hcp barium metal(10-10) surface [P63/mmc], 7.5 Å slab
functional: GGA-PBEsol
calculated energy gap: 0.00 eV
experiment: bulk Ba (bcc, Im-3m): band gap = 0 eV (a metal, no gap)

GaPd2Y, slab model of the (100) surface, ca. 7 Å thick
functional: GGA-PBEsol
calculated energy gap: 0.00 eV

AuRh2La2(110) surface [Cmmm], 7.6 Å slab
functional: r²SCAN
calculated energy gap: 0.00 eV

Ba3Au4Cu2 [C2/m], (001) surface, 8.7 Å film
functional: r²SCAN
calculated energy gap: 0.00 eV

SbSe2 [P-3m1], two-dimensional (2D) nanosheet, 2-layer
functional: rev-vdW-DF2
calculated energy gap: 0.00 eV

Nb7Ir6 [R-3m]
functional: r²SCAN
calculated energy gap: 0.00 eV

Sn6Te3Se2 [C2/m]
functional: GGA-PBEsol
calculated energy gap: 0.00 eV

WCr2, (001) film, about 13 Å thick, with Mo for the outermost Cr
functional: PBEsol+DMFT
calculated energy gap: 0.00 eV

Au3Ba4(10-11) surface [R-3m], 9.4 Å slab
functional: r²SCAN
calculated energy gap: 0.00 eV

Bi2AuPtBa, slab model of the (100) surface, ~10 Å thick, indexed on the ordered crystal's axes
functional: HSE12
calculated energy gap: 0.00 eV

RuCoV2 [P4/mmm]
functional: HSE
calculated energy gap: 0.00 eV

MoTaSe4 [Pmma], two-dimensional (2D) nanosheet, 1-layer slab
functional: vdW-DF2
calculated energy gap: 0.00 eV

Al4AuPd, slab model of the (101) surface, film thickness ~14 Å, {111}-oriented with respect to the parent cubic axes, Ga in place of the outermost Al
functional: optB86b-vdW
calculated energy gap: 0.00 eV

CuIrRu8Ni6 [C2/m]
functional: HSE
calculated energy gap: 0.00 eV

Ga2In2AgLi2NaS8 [C2]
functional: RS-DDH
calculated energy gap: 3.21 eV

BiSc6Se3(100) surface [P21/m], 10.0 Å slab
functional: GGA-PBEsol
calculated energy gap: 0.00 eV

Cu2Tl2GeTe4(110) surface [Fmm2], 4.1 Å slab
functional: r²SCAN
calculated energy gap: 0.67 eV

Zr3C, slab model of the (11-20) surface, thickness ~8 Å, Hf replacing the outermost Zr atoms
functional: r²SCAN
calculated energy gap: 0.00 eV

Fe2LaPN(100) surface [Cmcm], 7.5 Å slab
functional: HSE
calculated energy gap: 0.00 eV

GaZn2Ti3(110) surface [P4/mmm], 7.9 Å slab
functional: LDA
calculated energy gap: 0.00 eV

Al4RhIr2Ca(10-10) surface [R-3m], 4.9 Å slab
functional: HSE
calculated energy gap: 0.00 eV

Pd4Si [P4/nbm]
functional: HSE
calculated energy gap: 0.00 eV

AlGa4P3Sb2(010) surface [Cm], 6.1 Å slab
functional: LDA
calculated energy gap: 0.24 eV

Cu3Ag2 [P4/mmm]
functional: HISS
calculated energy gap: 0.00 eV